Simulation summary

compound; symmetry; system; method; electron affinity χ [eV]
BaGeAs₂; I4̄2d; (110) surface, film thickness 15.8 Å; DFT-r2SCAN; 3.05